compound & symmetry & case & functional & cell volume per atom [Å^3/atom] \\
\hline
Chevrel-phase Mo$_{6}$InSe$_{8}$ & R$\bar{3}$, No. 148 & (0001) in-plane biaxial strain of +2% & GFN1-xTB (tight binding) & 20.5 \\
B2 ScCd & Pm$\bar{3}$m, No. 221 & - & optB86b-vdW & 21.5 \\
LaLuTi2O6 & I-42m & - & SevenNet-0 (machine-learned potential) & 11.9 \\
Pb-Sn compound PbSn & I$\bar{4}$m2, No. 119 & - & r²SCAN & 30.0 \\
1T-HfSe$_{2}$ & - & - & optB88-vdW & 25.7 \\
Sr-Ni-Sn compound Sr$_{2}$Ni$_{2}$Sn & C2/c, No. 15 & - & GGA-PBE & 23.8 \\
CdCuO2 & P4/mmm & - & vdW-DF-C09 & 11.4 \\
TiPtSiGe & Pmn2$_{1}$, No. 31 & +2% uniaxial deformation along [100] & SCAN & 15.7 \\